First-principles data

K2BaMgAs2 (Pmc21) by DFT-r2SCAN -> density 3.52 g/cm³, energy above competing phases 36 meV/atom, cohesive energy 2.75 eV/atom
NaPrCl4 (#143) by r²SCAN+rVV10 -> density 3.64 g/cm³, energy above competing phases 6 meV/atom